DFT results

When the (111) surface of Ca2Si in Fm-3m (12.4 Å film) is calculated with r2SCAN+D3(BJ), the ionization potential is 2.90 eV.
When the (110) surface of LiAsSe2 in C2/m (16.3 Å film) is calculated with HSE06+D3(BJ), the ionization potential is 5.32 eV.
When a film with its surfaces parallel to the (110) planes of AlAs (aluminium arsenide) (around 10 Å in thickness) is calculated with DFT (PBE), the ionization potential is 5.32 eV.
We ran PBE+D3(BJ) on a free-standing 2D crystal of PbFCl-type calcium hydride bromide (layer number N = 1) and found that its ionization potential is 6.86 eV.
When the (11-20) rhombohedral ordered InP₀.₅As₀.₅ surface in R3m (thickness t = 10.6 Å) is calculated with r2SCAN+D4, the ionization potential is 5.24 eV.
We ran DFT (PBE) on the (010) monoclinic ordered Hf₀.₅Zr₀.₅O₂ surface in Pc (thickness t = 15.9 Å) and found that its ionization potential is 7.22 eV.
We ran RPBE on the (11-20) trigonal ordered Si₀.₅Ge₀.₂₅Sn₀.₂₅ surface in P3m1 (H-capped slab of thickness 8.1 Å) and found that its ionization potential is 4.69 eV.
When the (100) surface plane of orthorhombic Ag₃PS₄ (silver orthothiophosphate) in Pmn2₁ (thickness t = 7.5 Å) is calculated with DFT (PBE), the ionization potential is 5.73 eV.
We ran HSE06@PBE on a sheet of AsN in Cmc21 (3 layers) and found that its ionization potential is 5.46 eV.
We ran PBEsol+D3 on a sheet of Sb2S2BrI in Pmn21 (1 layer) and found that its ionization potential is 5.70 eV.
We ran HSEsol on a free-standing 2D crystal of Pb₄S₃O and found that its ionization potential is 4.39 eV.
When the (001) diamond-cubic germanium surface in Fd-3m (H-capped slab of thickness 14.4 Å) is calculated with DFT (PBEsol), the ionization potential is 4.58 eV.
We ran optB88-vdW on the (100) surface of Ga2AlSb3 in Imm2 (6.5 Å film) and found that its ionization potential is 4.73 eV.
When the (010) monoclinic Ge₂SiN₄ surface in P2₁/m (thickness t = 7.6 Å) is calculated with HSE06@PBE, the ionization potential is 6.77 eV.
We ran r2SCAN meta-GGA on the (110) zinc-blende Si₀.₅Ge₀.₅ surface in F-43m (H-capped slab of thickness 5.9 Å) and found that its ionization potential is 4.84 eV.
We ran HSE06 hybrid DFT on a free-standing 2D crystal of hexagonal BP (boron monophosphide) in P6₃/mmc (3-layer slab) and found that its ionization potential is 5.47 eV.